| compound | case | theory | remark | result |
|---|---|---|---|---|
| the gas-phase protolysis Ni(Me-amd)2 + N2H4 → Ni(Me-amd)(NH2NH) + HMe-amd | HMe-amd: N,N'-dimethylacetamidine, Me-amd: N,N'-dimethylacetamidinate | PBE0-D3(BJ)//ωB97X-D3(BJ) | the same calculation in ωB97M-V missed its lab check on transition metals' reaction enthalpies | ΔH of reaction at 298 K 37.1 kJ mol⁻¹ |
| the gas-phase insertion ZrCl4 + SiHCl → Zr(SiHCl2)Cl3 | - | r2SCAN-D4//ωB97X-D3(BJ) | the same calculation in ωB97M-V missed its lab check on transition metals' reaction enthalpies; the bond is only partly broken in the product | ΔH of reaction at 298 K -105.8 kJ mol⁻¹ |
| gas-phase reaction EtCpRh(CO)2 + CH₃SH → Rh(CH₃S)(CO)₂ + EtCpH | EtCpH: 1-ethylcyclopentadiene | PW6B95-D3(BJ)//ωB97X-D3(BJ) | the same calculation in ωB97M-V missed its lab check on transition metals' reaction enthalpies | ΔH of reaction at 298 K 103.2 kJ mol⁻¹ |
| the gas-phase abstraction Ti(N(CH3)2)2Cl2 + CH3 → Ti(CH3NCH2)(N(CH3)2)Cl2 + CH4 | - | ωB97M-V//ωB97X-D3(BJ) | this method missed its lab check on transition metals' reaction enthalpies | ΔH of reaction at 298 K -132.7 kJ mol⁻¹; ΔrG(100 °C, 1 bar) -132.1 kJ mol⁻¹; ΔrG(200 °C, 1 bar) -131.1 kJ mol⁻¹; ΔrG(300 °C, 1 bar) -129.9 kJ mol⁻¹; ΔrG(400 °C, 1 bar) -128.5 kJ mol⁻¹ |
| PtCl₂(CO)₂ + PH₃ → Pt(PH₂)Cl(CO)₂ + HCl (gas-phase protonolysis) | - | PW6B95-D3(BJ)//ωB97X-D3(BJ) | the same calculation in ωB97M-V missed its lab check on transition metals' reaction enthalpies | ΔH of reaction at 298 K -6.4 kJ mol⁻¹ |
| gas-phase protolysis NbH3Cp2 + N2H4 → NbH2(NH2NH)Cp2 + H2 | - | r2SCAN-D4//ωB97X-D3(BJ) | the same calculation in ωB97M-V missed its lab check on transition metals' reaction enthalpies | ΔH of reaction at 298 K 20.6 kJ mol⁻¹ |
| gas-phase ligand exchange between CoCl₂ and AlH(CH₃)₂ to form CoHCl and Al(CH₃)₂Cl | - | CCSD(T)//ωB97X-D3(BJ) | not checked against measurements | ΔH of reaction at 298 K -15.9 kJ mol⁻¹ |
| the gas-phase oxidative addition TaHCp2 + CH4 → TaH2(CH3)Cp2 | - | PW6B95-D3(BJ)//ωB97X-D3(BJ) | the same calculation in ωB97M-V missed its lab check on transition metals' reaction enthalpies; strong spin-orbit coupling is left out | ΔH of reaction at 298 K -40.1 kJ mol⁻¹ |
| RhCl(CO)₂ + SiHCl₃ → RhH(SiCl₃)Cl(CO)₂ (gas phase, oxidative addition) | - | r2SCAN-D4//ωB97X-D3(BJ) | the same calculation in ωB97M-V missed its lab check on transition metals' reaction enthalpies | ΔH of reaction at 298 K -89.7 kJ mol⁻¹ |
| the gas-phase oxidative addition Rh(Me-amd)(CO)2 + Cl2 → Rh(Me-amd)Cl2(CO)2 | Me-amd: N,N'-dimethylacetamidinate | r2SCAN-D4//ωB97X-D3(BJ) | the same calculation in ωB97M-V missed its lab check on transition metals' reaction enthalpies; a species has a lower, rearranged form; the path may end in a higher isomer of the product | ΔH of reaction at 298 K -221.9 kJ mol⁻¹ |
| addition reaction MoO₂Cl₂ + GeH₄ → Mo(GeH₃O)(OH)Cl₂ in the gas phase | - | PBE0-D3(BJ)//ωB97X-D3(BJ) | not checked against measurements | ΔH of reaction at 298 K -21.2 kJ mol⁻¹ |
| the gas-phase reaction MoCl5 + Si(OH)(NH2)3 → Mo(OSi(NH2)3)Cl4 + HCl | second reactant: a molecular model of a silanol on nitride; surface modeled: silicon nitride | PBE0-D3(BJ)//ωB97X-D3(BJ) | not checked against measurements; the new group bends back onto the metal, which a surface may not allow | ΔH of reaction at 298 K -86.9 kJ mol⁻¹ |
| InF₃ + CH₃CH₂OH → In(CH₃CH₂O)F₂ + HF (gas-phase protonolysis) | - | PBE0-D3(BJ)//ωB97X-D3(BJ) | - | ΔH of reaction at 298 K 15.2 kJ mol⁻¹ |
| Pt(CH₃)₂(CO) + HI → PtH(CH₃)₂I(CO) (gas phase, oxidative addition) | - | r2SCAN-D4//ωB97X-D3(BJ) | the same calculation in ωB97M-V missed its lab check on transition metals' reaction enthalpies; a species has a lower, rearranged form | ΔH of reaction at 298 K -84.7 kJ mol⁻¹ |
| gas-phase ligand exchange between TaH₂(CH₃)Cl₂ and BH₃ to form TaH₃Cl₂ and BH₂CH₃ | - | CCSD(T)//ωB97X-D3(BJ) | not checked against measurements | ΔH of reaction at 298 K -16.5 kJ mol⁻¹ |
| gas-phase ligand exchange between MoO(CH₃)₂Cl₂ and Al(CH₃)₃ to form MoO(CH₃)₃Cl and Al(CH₃)₂Cl | - | PBE0-D3(BJ)//ωB97X-D3(BJ) | not checked against measurements | ΔH of reaction at 298 K -53.8 kJ mol⁻¹ |